We ran r²SCAN+rVV10 on the reaction Ge-Se + H2O → Ge-OH + H-Se of one molecule with one Ge-Se bond in amorphous GeSe2 (at one 2.4 Å bond picked as typical, with the attacked Ge bonded to 4 Se, and the leaving Se to 2 Ge at an angle of 101° to the bond, at the transition state) (remark: a learned potential made the glass; the highest of 2 saddles) and found that its Bader charge of the attacked Ge is 1.15 e, its Bader charge of the leaving Se is -0.67 e, its Bader charge of the molecule's O is -1.28 e and its Bader charge of the transferred H is 0.63 e.

When the band of the Ni-C stretch of C bonded to Ni and O (one mode per cell) at the reacting site after the step Ni(CO)4 → Ni(CO)3* + CO* on bare Rh(111) (1.0 nm² cell) is calculated with rev-vdW-DF2 (remark: not checked against measurements; the product may have lower forms), the infrared intensity (per cell, field normal to the surface) is 12 km/mol.

When a recoiling W atom in WSe2 (2H stacking, CN = 6 (Se), 150-atom cell, 0 K, cell parameters from r2SCAN+rVV10, launched in the [0.69 0.31 -1 -0.51] direction, 31° off the nearest bond, miss distance 1.3 Å from the Se atom 2.2 Å in front, one MD trajectory, 27.1 eV PKA) is calculated with r²SCAN molecular dynamics, the distance of the struck atom from its site (at 9.44 fs) is 0.49 Å, the distance of the struck atom from its site (at 14.01 fs) is 0.72 Å, the distance of the struck atom from its site (at 19.03 fs) is 0.93 Å, the distance of the struck atom from its site (at 28.01 fs) is 1.25 Å, the distance of the struck atom from its site (at 43.05 fs) is 1.68 Å and the distance of the struck atom from its site (at 62.54 fs) is 2.17 Å.

We ran DD-PBE0 on HSE06 geometries on the complex formed by a sodium substitutional on magnesium and a magnesium vacancy in rocksalt MgO (charge +1, spin 2, about C2v symmetry, nucleus: Mg with 6 O at 2.00 to 2.23 Å, 4.7 Å from the atom with the most spin, mean of 2 alike) and found that its quadrupole coupling eQVzz/h of ²⁵Mg is 6.08 MHz and its net spin on the atom (in its Voronoi cell) is 0.008 electrons.

When interstitial iodine diffusion in HfN in No. 225 (resting configuration: I substitutes for N and expels it, in 1 bar HI + 1 bar H2, ideal dilute solution without compound formation) is calculated with RPBE + harmonic transition-state theory on rescaled r²SCAN geometries and vibrations (remark: not checked against measurements; the lowest interstitial has a host atom off its site, which may take a high barrier to reach; the small cell strains the interstitial, raising its energy; the small cell strains the saddle, raising its energy; a lower path may have been missed; reaching this path from the most stable site may cost more), the log10 of the permeability in atoms/(m s) (100 °C) is -211.8, the log10 of the permeability in atoms/(m s) (400 °C) is -109.7 and the log10 of the permeability in atoms/(m s) (800 °C) is -62.3.

When the recoil ejection of HfF5 from the surface of rearranged form of bare monoclinic HfO2(001), then modified (O replaced by 2 F: 8.5 per nm²) (kick along the outward normal to the group HfF5 as a whole with ligands that it shared with its neighbours, which has 1 Hf-O, 1 Hf-F and 5 F-Hf bonds to the surface and whose Hf lies 1.57 Å below the highest atom, 1.06 nm² cell at 0 K, one trajectory after a recoil of 9.425 eV, the departing fragment being the kicked atoms with any ligands that hung on them, less any that have broken away) is calculated with r²SCAN molecular dynamics (remark: may be off, as the trajectory didn't conserve energy well), the force pulling the departing fragment back (at 328.64 fs) is 0.10 eV/Å and the force pulling the departing fragment back (at 367.64 fs) is 0.05 eV/Å.

We ran HSE06+D3(BJ) on a near-interface hydrogen interstitial in a-Al2O3/ML-MoS2 (0.4 Å into the monolayer MoS2 from interface 1, bonded to 1 O at charge +1, bonded to 1 S at charge -1, Fermi level at the VBM of monolayer MoS2, against H2 molecules) (remark: one site in one model; includes a wider rearrangement of the stack; not checked against measurements) and found that its formation energy (charge 0) is 1.36 eV.

When an In atom (bonded to 5 O; to 6 O without the defect; 2.17 Å from the defect) at an O vacancy (charge +2; the missing O was bonded to 3 In; nearest metals In at 2.2 Å, In at 2.3 Å, In at 2.5 Å, In at 3.4 Å and In at 3.4 Å) in indium gallium oxide (amorphous, 2 In per 1 Ga) is calculated with LAK on r²SCAN geometries (remark: such values missed their lab check, which had only other elements; a learned potential made the glass), the quadrupole coupling C_Q of ¹¹⁵In is -215 MHz.

When hydrogen interstitial near the heterointerface of an amorphous HfO2 film on amorphous In2O3 (within amorphous HfO2, 2.1 Å off interface 1, attached to 1 O in charge state q = +1, to 2 Hf and 1 In in charge state q = -1) is calculated with DFT (r2SCAN) (remark: one site in one model; one charge is only metastable; not converged with the cell's size; its depth differs with its charge; the same calculation in HSE06 missed its lab check), the transition level above valence band of amorphous In2O3 (+1/-1) is 2.86 eV.

When aq. Cl2 oxidation of In(OH)2(H2O)-PH2 (In-P bond, InP cluster model) (3 extra explicit H2O, [etchant] = 1 M, multistep oxidation pathway) is calculated with PBE0-D3(BJ)/SMD//B3LYP-D4 (remark: this method missed its lab check; no saddle was found, so a constrained structure stands in for it; includes the metal's uptake of water; the metal may hold too few waters), the Gibbs energy of the first transition state relative to the separated reactants (P-Cl forms and Cl-Cl breaks, 25 °C) is -0.2 kJ/mol.

When gaseous Mo(OMe) (name: methoxomolybdenum) is calculated with binary-encounter-Bethe (BEB) theory on G0W0 levels//ωB97X-D3(BJ) (remark: not checked against measurements), the peak total electron-impact ionization cross section is 12.0 Å² and the electron energy at the peak of the ionization cross section is 70 eV.

When (CH3)3CNH2 adsorbed on Ru(0001) precovered with p-cymene at 0.6 molecules per nm² (1.59 nm² cell, cymene: p-cymene) is calculated with RPBE//rev-vdW-DF2 (remark: the same calculation in rev-vdW-DF2 missed its lab check on clean surfaces; the clean surface's cell may differ in width), the change in adsorption energy from the clean surface (positive if weaker) is 0.22 eV.

We ran r²SCAN with HSE06 band edges on a tantalum substitutional on zinc in Zn4SeS3 in No. 215 (alloy with ordered site occupancies) (remark: spin-orbit coupling matters here, and is left out; less sure for a partly filled d or f shell; the host's gap may be too narrow) and found that its transition level above valence band (+2/+1) is 1.16 eV and its transition level below conduction band (+2/+1) is 1.87 eV.

We ran optB86b-vdW on r²SCAN geometries on a gallium substitutional on molybdenum in MoP in No. 187 (remark: not checked against measurements) and found that its solution energy (against bulk Ga and bulk Mo) is 3.45 eV.

We ran hybrid DFT (HSE06) on Zr on Si's site next to interstitial O in alpha-quartz SiO2 in P3221 (charge -1, spin 1/2, about C1 symmetry, nucleus: O with 2 Si at 1.59 to 1.62 Å, 2.57 Å from the atom with the most spin) and found that its net p spin on the atom (in its PAW sphere) is 0.013 electrons.

We ran DFT (r2SCAN) on an extra In atom in amorphous SiOₓ with x = 1.75 (mean over cells' lowest sites) (remark: not checked against measurements; the glass is a bond-switching model; a charge between them is left out, as it didn't stay on the guest) and found that its transition level above valence band (+3/+1) is 0.06 eV.

When Ti diffusion along the Σ17 (530)[001] symmetric tilt grain boundary in bcc Mo is calculated with RPBE (remark: the same calculation in r2SCAN missed its lab check; may depend on the cell's width), the activation energy in the easiest direction minus the bulk's is -1.52 eV and the activation energy in the easiest direction minus the bulk's, plus the segregation energy is -1.43 eV.

When interstitial manganese in zincblende SiGe (an ordered alloy, charge +1, spin 2, about C3v symmetry, nucleus: Ge with 4 Si at 2.40 Å, 4.8 Å from the atom with the most spin) is calculated with r²SCAN on HSE06 geometries, the net spin on the atom (in its Voronoi cell) is -0.001 electrons.

We ran r²SCAN ΔSCF on r²SCAN+rVV10 geometries on an N atom (bonded to H and 2 C, and to Al of the surface) of intact adsorbed HNEt2 on bare α-Al2O3 (0001) substrate (adsorbed at an areal density of 0.73/nm²) (remark: not checked against measurements) and found that its core-level N 1s binding-energy shift (relative to N bonded to H and 2 C in gaseous HNEt2) is 1.38 eV, its initial-state part of the N 1s shift (relative to N bonded to H and 2 C in gaseous HNEt2) is 2.45 eV and its final-state (screening) part of the N 1s shift (relative to N bonded to H and 2 C in gaseous HNEt2) is -1.07 eV.

We ran hybrid DFT (HSE06) on interstitial argon in InAlP2 in No. 115 (remark: the carriers may be the host's own; a lower state may be missing; this method missed its lab check) and found that its transition level above valence band (+2/0) is 0.55 eV and its transition level below conduction band (+2/0) is 1.72 eV.

We ran DFT (r2SCAN) on the complex formed by a nitrogen substitutional on oxygen and a zinc vacancy in InGaZnO4 in No. 10 (with an ordered cation distribution, O site with local environment 2 Ga + 2 Zn, mean neighbour distance 2.03 Å, net spin moment 0 μB when the charge is -1 and 1 μB when it is -2, in a metastable geometry when it is -1) (remark: one charge is never the lowest (negative U); a lower electronic state was found; such values missed their lab check) and found that its emission width at 0 K (electron capture at charge -1) is 0.39 eV.

When the complex formed by a calcium substitutional on aluminum and a zirconium substitutional on aluminum in wurtzite AlN (charge-state-specific ground-state geometry) is calculated with DFT (r2SCAN) (remark: not checked against measurements), the lowest principal value of the elastic dipole (positive if it expands the crystal) (charge 0) is 19.8 eV, the middle principal value of the elastic dipole (positive if it expands the crystal) (charge 0) is 31.3 eV and the highest principal value of the elastic dipole (positive if it expands the crystal) (charge 0) is 31.4 eV.

When Al-terminated θ-CuAl2(001)/O-terminated α-quartz SiO2(0001) coincidence interface with W on the Cu site (most favorable segregation site, 1 solute per 1.08 nm², supercell with 3:5 surface cells, rotation angle 15°, in-plane strains in SiO2 of 3.5% and -0.4%) is calculated with DFT (r2SCAN) (remark: an idealized interface, with no sites tried inside the SiO2; the partner has distorted), the shortest W-Al distance from the solute is 2.50 Å, the shortest W-Cu distance from the solute is 2.67 Å, the Bader charge of the W solute is -3.60 e and the Voronoi volume of the W solute is 15.0 Å³.

We ran r²SCAN+rVV10//rev-vdW-DF2 on the reaction Si2H6* → 2 SiH3* on Ni-terminated δ-Ni2Si(100) (axes b < a < c) precovered with 5.7 Cl per nm² (cell cross-section 1.05 nm^2) (remark: the same calculation in rev-vdW-DF2 missed its lab check on clean surfaces' barriers; a lower path, on which other bonds change too, may exist) and found that its reverse activation barrier from the separately adsorbed products is 2.30 eV and its energy of the transition state relative to the gas-phase reactant is -0.93 eV.

When an O atom (neighbours Ga at 1.94 Å (which has 4 O), Zn at 1.96 Å (4 O), Zn at 1.97 Å (4 O), Zn at 2.01 Å (3 O); 2.57 Å from the defect) at an O vacancy (charge +2; the missing O was bonded to 4 Zn; nearest metals Zn at 2.4 Å, Zn at 2.8 Å, Zn at 3.0 Å, Zn at 3.1 Å and Ga at 3.6 Å) in a-InGaZnO (In:Ga:Zn = 1:3:6) is calculated with DFT (r2SCAN) (remark: such values missed their lab check; a learned potential made the glass; includes a lasting rearrangement of the glass), the quadrupole coupling C_Q of ¹⁷O is 3.38 MHz and the field-gradient asymmetry η is 0.63.

We ran RPBE//rev-vdW-DF2 on the decomposition of HCl* to Cl* and H* on the (10-12) surface of TaSi2, Si-terminated and precovered with 5.2 Cl per nm² (cell cross-section 1.53 nm^2) (remark: not checked against measurements) and found that its reaction energy (each species adsorbed separately) is -1.18 eV.

When bulk AlN (P63mc) in which selenium occupies 6.25% of the nitrogen positions (impurity density 3.0×10²¹ cm⁻³) (neutral dopants arranged periodically, fixed undoped r2SCAN cell, without spin-orbit interaction) is calculated with HSE06 on r²SCAN geometries (remark: not checked against measurements; the structure may be peculiar to so small a cell), the shift on doping of the lowest level into which the valence band edge splits (majority spin) is -1.299 eV, the spectral weight of the lowest level into which the valence band edge splits (majority spin) is 8 %, the shift on doping of the second-lowest level into which the valence band edge splits (majority spin) is 0.060 eV and the spectral weight of the second-lowest level into which the valence band edge splits (majority spin) is 87 %.

When the protonolysis reaction Sn(CH3)(NH2)3(g) + NH3(g) → Sn(NH2)4(g) + CH4(g) is calculated with ωB97X-D3(BJ), the Sn-N distance (new bond in the first product) is 2.01 Å, the Sn-N Mayer bond order (new bond in the first product) is 0.99, the Hirshfeld charge on the Sn in the first product is 0.68 e, the H-C distance (new bond in the second product) is 1.10 Å and the H-C Mayer bond order (new bond in the second product) is 1.00.

We ran RPBE//rev-vdW-DF2 on cyclo[C(CHCH2)CHCHCHCH] adsorbed on Ru/Si-terminated CsCl-type RuSi(110) precovered with 14.4 Si per nm² (cell cross-section 0.97 nm^2) (remark: the same calculation in rev-vdW-DF2 missed its lab check on clean surfaces; the surface itself rearranges; the layer rearranges into a higher form than its reference, and a lower one may exist) and found that its formation energy (against CH4(g) and H2(g)) is 9.37 eV and its change in adsorption energy from the clean surface (positive if weaker) is -0.06 eV.

When interstitial chlorine diffusion in TiSi2 in No. 63 (via a kick-out step in which Cl replaces a lattice Si atom) is calculated with r²SCAN+rVV10 on rescaled r²SCAN geometries (remark: not checked against measurements; one hop wasn't confirmed by a DFT saddle, so a barrier may be higher; reaching this path from the most stable site may cost more), the migration barrier for diffusion in three dimensions (without zero-point energy) is 1.48 eV and the migration barrier for diffusion in three dimensions (with zero-point energy from r2SCAN) is 1.45 eV.

We ran r²SCAN on HSE06 geometries on Co on Ti's site in anatase TiO2 in I41/amd (charge 0, spin 1/2, about C2v symmetry, nucleus: O with 2 Ti at 1.90 to 1.98 Å and 1 Co at 1.91 Å, 1.91 Å from the atom with the most spin, mean of 2 alike) (remark: a lower, rearranged state exists) and found that its quadrupole coupling eQVzz/h of ¹⁷O is -4.70 MHz and its net spin on the atom (in its Voronoi cell) is -0.029 electrons.

When a carbon substitutional on oxygen in monoclinic ZrO2 in No. 14 (3-fold O site, q = -2, 1e20 cm⁻³ defects, no phonon-carrier scattering, isotropic average) is calculated with r²SCAN + T-matrix and Boltzmann transport (remark: this method missed its lab check on dopants that give free carriers; the defect's scattering is probably a little low; the host's anharmonic force constants fit less well than usual), the lattice thermal conductivity at 300 K (free paths limited by boundaries to 20 nm) is 4.75 W/(m K), the lattice thermal conductivity at 300 K (free paths limited by boundaries to 100 nm) is 6.79 W/(m K) and the lattice thermal conductivity at 300 K (free paths limited by boundaries to 1000 nm) is 8.79 W/(m K).